Simulation summary

crystal; case; method; remark; n-type barrier-height shift at the top interface compared with the unmodified one [eV]
Mo(110)/w-Al0.67Sc0.33N(0001)/Mo(110) capacitor in short circuit; 8 cation planes thick, ordered alloy with zigzag chains of the rarer cation, bcc Mo strained to fit the film, abrupt single-domain model, with W in place of the metal of the electrode's first plane at its top interface, polarized toward the top interface; LDA on r2SCAN+rVV10 geometries; not checked against measurements; 0.06
zero-bias MIM junction of FE Hf0.5Zr0.5O2(111) (Pca2_1) with Ru(0001) on both sides; film 6 cation planes thick, ordered alloying, hcp Ru at the film's in-plane lattice constant, sharp monodomain, cubic fluorite reference for P, Al monolayer substituting the top electrode's film-side first plane, polarization pointing from the bottom interface toward the top; PBEsol on r2SCAN+rVV10 geometries; not checked against measurements; -0.60